DFT results

| crystal | case | functional | Wiberg bond index (WBI) for the Al-As bond to the departing group | central Al atomic charge (IAO) [e] | leaving As atom charge (IAO) [e] |
|---|---|---|---|---|---|
| transition state 2 for oxidative attack of aqueous Br2 on the Al-As bond of the AlAs model cluster AlCl2(H2O)-AsH2 | 3 further explicit waters, etchant at 1 mol/L, multistep oxidation; at this point: Al-As breaks | ωB97M-V/SMD//B3LYP-D4 | 0.18 | 1.19 | 0.39 |